First-principles data

Within HISS, TaTi5 [P-62m, No. 189] is found to have a lowest optical-branch frequency at the BZ center (negative for an imaginary mode) of 67.85 cm-1. HfOs4Pt [F-43m, No. 216] was studied in DFT (r2SCAN), where its lowest optical-branch frequency at the BZ center (negative for an imaginary mode) equals -53.68 cm-1.